DFT results

C on Ga's site with added H near the interface of Al2O3 on GaN(0001), Al<sub>2</sub>O<sub>3</sub>/GaN interface 1, gallium-polar (0001) orientation of the GaN, 1.3 Å into the GaN
functional: r2SCAN
remark: one site in one model; not checked against measurements
binding energy (positive if bound) relative to a free H atom (charge 0 before and after): 3.97 eV
binding energy (positive if bound) relative to a free H atom (charge -1 before and after): 3.80 eV
binding energy (positive if bound) relative to a free H atom (Fermi level at the CBM of GaN): 3.97 eV

gas-phase dissociative electron attachment e⁻ + P(NEtMe)2(OH) → P(NEtMe)2⁻ + OH
functional: r2SCAN-D4//ωB97X-D3(BJ)
remark: not checked against measurements
thermochemical threshold energy at 0 K: 3.46 eV

Si dangling bond (backed by two N and one O) with an added OH near the Si<sub>2</sub>N<sub>2</sub>O/Si(001) interface, within non-crystalline Si<sub>2</sub>N<sub>2</sub>O, 3.4 Å from interface no. 2
functional: HSE06
remark: one site in one model; shallow levels aren't counted; a lower structure may be missing; the passivant also bonds to other atoms
stable charge across the gap of Si: 0.00 e

Dy2O3 (Ia-3), C on O's site
functional: r2SCAN with HSE06 band edges
remark: a further charge may be stable
highest stable charge: 6 e

Si(111) surface covered with adsorbed hydrogen, reaction GaCH3(g) + H* → GaH(CH3)* (insertion in a surface bond) at a surface Si atom, A = 1.15 nm² per surface cell
functional: transition-state theory on HSE06-D3(BJ)//r2SCAN+rVV10
remark: not checked against measurements
log10 of the rate of crossing the barrier in s⁻¹ (from the gas at 1 Torr, per free site, 400 °C): 0.2
log10 of the rate of crossing the barrier in s⁻¹ (from the gas at 1 Torr, per free site, 600 °C): 0.7
log10 of the rate of crossing the barrier in s⁻¹ (from the gas at 1 Torr, per free site, 800 °C): 1.0
log10 of the rate of crossing the barrier in s⁻¹ (from the gas at 1 Torr, per free site, 1000 °C): 1.2
log10 of the rate constant of crossing the barrier in s⁻¹ (from the adsorbed state, 400 °C): 7.6
log10 of the rate constant of crossing the barrier in s⁻¹ (from the adsorbed state, 600 °C): 8.6

amorphous gallium-zinc oxide (1:2 Ga:Zn), O atom (bonded to 2 Ga and 2 Zn; 3.65 Å from the defect) at interstitial H (charge -1; as a hydroxyl; nearest metals Zn at 2.4 Å, Zn at 2.4 Å, Zn at 2.4 Å, Zn at 2.7 Å and Ga at 2.9 Å)
functional: HSE06 on r2SCAN geometries
remark: such values missed their lab check; a learned potential made the glass; it may ionize in a larger cell; metals trap two of the electrons, and in HSE06 such forms are almost never as stable as charge +1; includes a lasting rearrangement of the glass
quadrupole coupling C_Q of ¹⁷O: 2.89 MHz

monoclinic HfO<sub>2</sub> (-111) surface after fluorination (18.3 × 10¹⁴ F atoms/cm²), N atom (bonded to 3 C, and to Hf of the surface) of intact adsorbed NMe3, θ = 0.76 nm⁻²
functional: r2SCAN on r2SCAN+rVV10 geometries
remark: the surface is metastable, as it has a lower form; a bond of the surface opens
Bader charge of N (ground state): -1.18 e
Bader charge of N (with the core hole, counting its charge): -1.15 e
adsorbate's gain of Bader electrons with the core hole (which overstates the charge transfer): 0.17

the reaction Mo(NH)(CO)3* → Mo(CO)3* + NH* on Mo/N-terminated β-Mo2N(001)
functional: harmonic transition-state theory on rev-vdW-DF2
remark: this method missed its lab check on barriers; a ligand is bound by another atom than usual
log10 of the backward rate constant in s⁻¹ (300 °C, per site at unit coverages): 8.9